Calculated properties

formula	case	method	remark	net Mo growth per cycle at 300 °C [atoms/nm²]
thermal ALD of Mo on Mo(110) from MoI4, then B2H6	doses: 10 Pa for 2 s then 100 Pa for 10 s, with 5 s purges	a mean-field microkinetic model on rev-vdW-DF2 (worse than guessing on published processes)	this model missed its lab check; unlimited, CVD-like growth from an endless supply of gas, with solid MoB favoured	6.6